Calculated properties

[rev-vdW-DF2] Ta(CH3)* → Ta(CH2)* + H* on the Al-terminated Al3Ta(110) surface (remark: this method puts whole depositions too far uphill): ΔrE for separately adsorbed species = 0.37 eV